Calculated properties

[r2SCAN meta-GGA] Tb2ZrSe5 (Pnma), (001) surface: E_surf = 0.47 J m-2
[r2SCAN meta-GGA] Sc2V3O8 (C2/m, monoclinic), (31-1) facet: E_surf = 1.19 J m-2
[r2SCAN meta-GGA] Zr2CuGe4 (Cmcm), (151) surface: E_surf = 1.52 J m-2
[r²SCAN+rVV10] SrMgIn2 (Cmcm), (010) surface: E_surf = 0.62 J m-2
[r2SCAN meta-GGA] MnFeGa2 (P4/mmm, tetragonal), (221) facet: E_surf = 1.49 J m-2
[r²SCAN+rVV10] Ga2TeS (P3m1, trigonal), (10-13) facet (remark: perhaps lowered by a distortion): E_surf = 0.28 J m-2
[r2SCAN meta-GGA] Ca3Nb2O8 (R-3m, rhombohedral), (11-20) facet: E_surf = 0.76 J m-2
[r2SCAN meta-GGA] YGe2 (Cmmm, orthorhombic), (131) facet: E_surf = 0.72 J m-2
[r2SCAN meta-GGA] Mg2Ge2SbP3 (C2), (001) surface: E_surf = 0.68 J m-2
[r2SCAN meta-GGA] SrTi2O5 (Cmcm, orthorhombic), (001) facet: E_surf = 0.73 J m-2
[r2SCAN meta-GGA] ScRh6P4 (P-6), (30-31) surface: E_surf = 1.60 J m-2
[r2SCAN meta-GGA] TaMn3 (P3m1, trigonal), (10-12) facet: E_surf = 2.45 J m-2